Simulation summary

F on O's site in amorphous InGaZnO4 of low density (5.53 g/cm³), at an O site originally bonded to Ga at 1.81 Å, Ga at 1.90 Å, In at 2.14 Å
functional: r2SCAN meta-GGA
remark: a learned potential made the glass; not checked against measurements; one site in one model; in a larger cell the conduction band may take its electrons; includes a lasting rearrangement of the glass
(-/+) defect level below the bottom of the conduction band: -1.03 eV